First-principles data

the indium aluminum nitride InAlN2 (space group R3m, no. 160) was studied in DFT-PBE, where its elastic Debye temperature equals 525.1 K.